(101)-oriented alpha-cristobalite SiO2 with 4.9 Q3 Si-OH surface sites per nm², band of the bend of OH bonded to Hf and Si (mixed with the Si-O stretch of OH bonded to Si; bend of OH bonded to Si; the higher in wavenumber of 2 such; 2 modes per cell) at the reacting site before the step Hf-O-H* + InMe3 → Hf-O-InMe2* + CH4 (earlier: HfCl4 binds at O-H and loses Cl as HCl, then H2O replaces the grafted group's Cl with OH, releasing HCl (three times)), simulation cell of 1.6 nm² by DFT (PBEsol) (remark: such values missed their lab check in r2SCAN+rVV10) -> harmonic wavenumber (intensity-weighted mean) 972 cm-1